{"compound": "hexagonal Bi3Au3Sr2K", "space_group": "P6_3/mcm", "method": "r2SCAN", "calculated bandgap [eV]": 0.00}